## CH₃OH adsorbed on the (101̄1) facet of Ni₂Al₃ with Al as the terminating layer
detailed balance with unit sticking on RPBE//rev-vdW-DF2 results
remark: the same calculation in rev-vdW-DF2 missed its lab check on binding energies
log₁₀ of the desorption rate coefficient in s⁻¹ at 200 °C: 11.8
log₁₀ of the desorption rate coefficient in s⁻¹ at 300 °C: 12.5
log₁₀ of the desorption rate coefficient in s⁻¹ at 400 °C: 12.9